First-principles data

According to AM05, nickel substituting for tantalum in M-type lutetium tantalate (space group C2/c) (substituted fraction x = 1/4) has a net spin moment of the cell of 1 μB and a largest spin moment on one atom of 0.293 μB.
According to r2SCAN, aluminum substituting for boron (7-fold site) in hexagonal iron tetraboride (FeB4) (space group P6_3/mmc) (substituted fraction x = 1/32) (remark: doubtful) has a net spin moment of the cell of 10.27 μB and a largest spin moment on one atom of 1.981 μB.